Simulation summary

BN (space group F-43m), Ge on N's site
functional: the study of a defect (r²SCAN, along one configuration coordinate)
full width at half maximum of the defect emission at 300 K: 0.66 eV
total Huang-Rhys (HR) factor of the defect centre: 4.6

HfCuGe2 (space group P4/nmm), (001) surface
functional: r²SCAN
remark: on the Hf side of (001), with the saddle 0.33 eV below the gas
r2SCAN E_act for surface dissociation of H2O (gas-phase initial state): 0.00 eV